Calculated properties

vdW-DF2 predicts that MoO₂Cl₂ adsorbate on a clean NiSi(010) substrate, space group Pnma (No. 62, standard setting), b shortest (molecularly adsorbed at 0.89 per nm²) (remark: not checked against measurements; may include a relaxation of the slab itself; the thin slab distorts; the surface is metastable, as it has a lower form) has a binding energy to the surface (negative if bound) of -1.83 eV.
RPA+rSE@PBEsol//r2SCAN+rVV10 gives SiH₄ adsorbed on the clean, buckled-dimer Ge(100)-p(2×2) surface (molecularly adsorbed at 0.78 per nm²) (remark: not checked against measurements) a binding energy to the surface (negative if bound) of -0.30 eV.
PBE0-D3(BJ)//ωB97X-D3(BJ) gives dissociative ionization of gaseous Cu(NH₂) by electron impact yielding Cu⁺ + NH₂ + 2 e⁻ (remark: not checked against measurements) a thermochemical threshold at 0 K of 10.38 eV.
PBEsol on HSE06 geometries predicts that the H interstitial next to the H interstitial (Hᵢ–Hᵢ) in rutile titanium(IV) oxide (P4₂/mnm) (charge 0, spin 1, about C1 symmetry, nucleus: Ti with 6 O at 1.98 to 2.04 Å, with the most spin) (remark: hardly checked against measurements for such a metal; much of the isotropic part may be the PAW potential's error; the orbital term is left out, and may be large) has an isotropic part of the ⁴⁷Ti hyperfine tensor of 6.39 MHz.
r2SCAN + T-matrix and Boltzmann transport predicts that a N dopant on an O site (N(O)) in monoclinic zirconium oxide (3-fold O site, q = -1, 1e20 cm⁻³ defects, no phonon-carrier scattering, isotropic average) (remark: this method missed its lab check on dopants that give free carriers; the defect's scattering is probably a little low; the host's anharmonic force constants fit less well than usual) has a lattice thermal conductivity κL at 300 K for a boundary mean free path of 20 nm of 5.11 W/(m K), a lattice thermal conductivity κL at 300 K for a boundary mean free path of 100 nm of 7.52 W/(m K) and a lattice thermal conductivity κL at 300 K for a boundary mean free path of 1000 nm of 9.79 W/(m K).
ωB97X-D3(BJ) predicts that the reaction of NbI₅ with SiH₄ to form Nb(SiH₃)I₄ and HI in the gas phase has a change in entropy from reactants to products at 298 K and 1 bar of 15.7 J/(mol K) and a ΔZPE of reaction of -2.5 kJ/mol.
HISS gives a N vacancy defect next to a Sc dopant on a Ga site (Vac(N)–Sc(Ga)) in wurtzite gallium mononitride (P6₃mc) (total magnetization (μB): 1 for q = 0, 2 for q = -1) (remark: the spin is unsure; such values missed their lab check) an optical ionization energy (vertical) for electron detrapping from charge -1 of 1.21 eV and a vertical emission energy for radiative hole capture at charge state -1 of 2.85 eV.
LDA on r2SCAN+rVV10 geometries gives a Pca2_1 HfO₂ (111) slab in vacuum (3 cation layers) (c is the polar axis, 4 O per 45 Å² exchanged for F on each surface (2 F per O), faces assigned from the as-cleaved polarization) (remark: not checked against measurements; the film left that phase as it relaxed, and what it became depends on the search) a surface excess energy per unit area, averaged over the top and bottom surfaces and referenced to the crystal and free HF and H₂O at 0 K of -1.011 J/m², an energy with respect to the bulk monoclinic (P21/c) phase and isolated HF and H₂O molecules at 0 K of -423.6 meV per cation, an E(products) − E(reactants) per O replaced by 2 F when the clean slab reacts with HF and liberates H₂O of -1.821 eV and a ΔE_vac (P+ surface minus P− surface) of 0.39 eV.
r²SCAN gives the bcc Mo(110) / 4 atomic planes of hcp Ti(0001) / bcc W(110) junction (ordered bottom → top, 15:14:15 lateral supercell, strained ≤1.2%, close-packed directions in parallel) (remark: an idealized interface) an interlayer spacing at the Ti/top W interface of 2.30 Å and a minimum Ti–W distance between the Ti and the top W of 2.68 Å.
GGA-PBEsol gives Si on Mo's site paired with one Mo vacancy in Mo3Si (Pm-3n) (remark: the same calculation in r2SCAN missed its lab check on diffusion in compounds) an E_f,eff (300 °C, stoichiometric composition) of 3.81 eV.
RPBE ΔSCF on r2SCAN+rVV10 geometries gives a C atom (in C8H24N4Ta; bonded to 3 H and N; one of 8 alike) of the adsorbed product of the step Ta(NMe2)5 → Ta(NMe2)4* + NMe2* on pristine ruthenium (0001) substrate (0.99 nm⁻² coverage) (remark: its lab check passed, but had no case like this; the product may have lower forms) a C 1s BE (vs. EF, one-point calibration to experiment) of 285.63 eV.
r2SCAN on r2SCAN+rVV10 geometries predicts that a Cl atom (in Cl4Mo; bonded to Mo; accepting 2 H bonds from O; one of 2 alike) of the adsorbed product of the step O-H* + MoCl5 → O-MoCl4* + HCl on OH-terminated α-cristobalite SiO₂(101) bearing 4.9 single Si–OH groups per square nanometer (0.61 nm⁻² coverage) (remark: the product may have lower forms) has a Bader effective charge of chlorine in the ground state of -0.55 e, a q_Bader(Cl) with the core hole (hole charge included) of 0.07 e, a core-hole-induced increase in the adsorbate's Bader electron count (overestimates CT) of 0.17 and a full span of initial-state Cl 2p3/2 XPS shifts within the set of like atoms (highest − lowest) of 0.12 eV.